Computed values

## LiAgIn2Se3Te [P1]
PBE0 results
calculated bandgap: 2.29 eV

## RbNa5P2 [P3m1, no. 156]
RS-DDH results
calculated bandgap: 0.75 eV

## ScAlN2 [P2/m]
HSE06 hybrid DFT results
calculated bandgap: 1.91 eV

## ZrAuAl [F-43m, no. 216]
PBEsol0 results
calculated bandgap: 1.48 eV

## barium nickelate (BaNiO3) [P63mc, no. 186], +3% [11-20] uniaxial strain, lateral dimensions fixed
optB86b-vdW results
calculated bandgap: 1.18 eV

## NbCo2Pt [Fm-3m, no. 225]
r2SCAN meta-GGA results
calculated bandgap: 0.00 eV

## Ir6Zn3Al2Ga [Immm, no. 71], +1.2% shear deformation between [001] and [010]
HSE06 hybrid DFT results
calculated bandgap: 0.00 eV

## Ta3Tl [P4/mmm, no. 123]
HISS results
calculated bandgap: 0.00 eV